First-principles data

Crystal  Symmetry  Case  Method  Electronic density of states near the Fermi level (within about 0.4 eV) [states/eV per atom]
Sn4AsTe7  P-3m1  Br_Te (site 4 of 4), 1 in 21  optB88-vdW  0.403